Within transition-state theory on rev-vdW-DF2//r2SCAN+rVV10 (no better than guessing on published processes), the initial uptake of HfI4 after the inhibitor (dimethylamino)trimethylsilane (100 Pa; a full layer wherever it stays) on clean W(110) vs. a-Si3N4 bearing 4.3 NH2/nm² and 4.3 NH/nm² (P_prec = 10 Pa) (remark: this method missed its lab check on sticking probabilities; first steps on ideal surfaces, not a film's selectivity; one patch of a glass that a learned potential made; the slab has a lower form; this approach missed its lab check on selectivity; uptake on Si3N4 may be too high; uptake on W(110) is rough) is found to have a log10 of the uptake rate ratio of W(110) to Si3N4 at 150 °C of -3.4, a log10 of the uptake rate ratio of W(110) to Si3N4 at 250 °C of -3.7 and a log10 of the uptake rate ratio of W(110) to Si3N4 at 350 °C of -3.8.